Simulation summary

1. H interstitial in amorphous In-Ga-Zn-O (In:Ga:Zn = 10:1:1), mean over samples, Fermi level at the conduction band minimum, against ½H₂: DD-PBE0 (remark: a learned potential made the glass; the activation energy is too high, to judge by measurements) sum of the lowest formation energy and the long-range migration barrier, charge +1 0.02 eV